1. MnPt5 (space group Cmmm), (151) surface: r2SCAN surface energy 2.01 J/m2
2. vanadium gallium nitride V4GaN2 (space group Cmcm), (011) slab: r2SCAN surface energy 2.03 J/m2
3. SrRh4Bi12 (space group Im-3), (301) surface: r2SCAN+rVV10 surface energy 0.89 J/m2
4. GeNaO5Sb (space group C2/c), (110) slab: r2SCAN+rVV10 surface energy 1.41 J/m2
5. cesium yttrium cadmium telluride CsYCdTe3 (space group Cmcm), (010) slab: r2SCAN (remark: may be polar) surface energy 0.55 J/m2
6. hafnium tin oxide Hf3SnO8 (space group P1), (11-1) slab: r2SCAN surface energy 1.35 J/m2
7. ordered Mg0.5Cd0.5GeAs2 (space group I-4), (102) slab: r2SCAN+rVV10 surface energy 0.77 J/m2
8. Mn-Fe-Ni-Al compound Mn8FeNi9Al18 (space group C2/m), (010) slab: r2SCAN surface energy 1.75 J/m2